Task: estimate the r2SCAN (on a learned potential's structures, which DFT didn't relax again where its forces were small, with any size correction from that potential's own relaxations) result for ZnSO4 [Cmcm] (ion: H, by: interstitial, directions: 1).
Answer: migration energy of interstitial hydrogen 0.18 eV